With r2SCAN meta-GGA, we obtain for a MgO(211) slab in Fm-3m (15.4 Å slab, with a stepped cut in a cell of 5.93 × 7.27 Å) (remark: may be a surface state) a depth of the highest filled level below the vacuum level of 4.48 eV.
With r2SCAN meta-GGA, we obtain for the (211) surface of Si in Fd-3m (18.9 Å slab, relaxed in the 1×1 cell, a cut that shares one atomic plane's atoms between the two sides) (remark: may depend on the slab's thickness; the slab may have begun to change phase, so it may depend on the thickness; may be a surface state) a depth of the highest filled level below the vacuum level of 4.94 eV.
With r2SCAN meta-GGA, we obtain for a SiO₂(10-11) slab in P3₁21 (α-quartz structure, 16.7 Å slab, relaxed in the 1×1 cell, a corrugated cut whose sides interlock by 0.76 Å, with O outermost on both sides) (remark: the slab may have begun to change phase, so it may depend on the thickness; the indices depend on the axes' setting, which may be turned 180° about c from the usual one; may be a surface state) a depth of the highest filled level below the vacuum level of 8.33 eV.
Calculations on the (110) surface of SiC in F-43m (18.5 Å slab, relaxed in the 1×1 cell, cut between atomic planes 1.54 Å apart, with Si and C outermost on both sides) with r2SCAN meta-GGA (remark: may be a surface state) yield a depth of the highest filled level below the vacuum level of 5.66 eV.
With r2SCAN meta-GGA, we obtain for the (110) surface of GaAs in F-43m (18.0 Å slab, relaxed in the 1×1 cell, cut between atomic planes 2.00 Å apart, with Ga and As outermost on both sides) (remark: may be a surface state) a depth of the highest filled level below the vacuum level of 5.15 eV.
With r2SCAN meta-GGA, we obtain for a HfO₂(010) slab in P2₁/c (baddeleyite structure, axes a < b < c, β = 100°, 15.5 Å slab, relaxed in the 1×1 cell, cut between atomic planes 0.08 Å apart, with O outermost on both sides) (remark: may depend on the slab's thickness; the slab may have begun to change phase, so it may depend on the thickness; may be a surface state) a depth of the highest filled level below the vacuum level of 8.27 eV.
With r2SCAN meta-GGA, we obtain for a PbTe(110) slab in Fm-3m (16.2 Å slab, relaxed in the 1×1 cell, cut between atomic planes 2.31 Å apart, with Pb and Te outermost on both sides) (remark: may be a surface state) a depth of the highest filled level below the vacuum level (the lower of its 2 distinct values) of 4.57 eV and a depth of the highest filled level below the vacuum level (the higher of its 2 distinct values) of 4.95 eV.
With r2SCAN meta-GGA, we obtain for the (100) surface of C in Fd-3m (19.6 Å slab, cut between atomic planes 0.89 Å apart, reconstructed in a cell of 2.52 × 5.03 Å) (remark: may be a surface state) a depth of the highest filled level below the vacuum level of 5.86 eV.
With r2SCAN meta-GGA, we obtain for a CaF₂(211) slab in Fm-3m (fluorite-type structure, 15.5 Å slab, relaxed in the 1×1 cell, cut between atomic planes 1.11 Å apart, with Ca and F outermost on both sides) (remark: may depend on the slab's thickness; may be a surface state) a depth of the highest filled level below the vacuum level of 8.40 eV.
Calculations on a Ga₂O₃(100) slab in C2/m (β-gallia-type structure, axes b < c < a, β = 104°, 17.9 Å slab, relaxed in the 1×1 cell, cut between atomic planes 1.83 Å apart, with O outermost on both sides) with r2SCAN meta-GGA (remark: may be a surface state) yield a depth of the highest filled level below the vacuum level of 7.31 eV.
With r2SCAN meta-GGA, we obtain for cleavage through a sheet of As on N sites in the (10-10) plane of AlN in P63mc (wurtzite structure, 1.62 As per nm² or 1 per 4 primitive cells of the plane, neutral cell, cut between atomic planes 1.79 Å apart, with Al and N outermost on both sides, with As on the relaxed surface after cleaving) (remark: may depend on the slab's thickness; may be a surface state) a depth of the highest filled level below the vacuum level (of the face with As) of 5.22 eV.
Calculations on a LiF(110) slab in Fm-3m (15.5 Å slab, relaxed in the 1×1 cell, cut between atomic planes 1.41 Å apart, with Li and F outermost on both sides) with r2SCAN meta-GGA (remark: may be a surface state) yield a depth of the highest filled level below the vacuum level of 7.52 eV.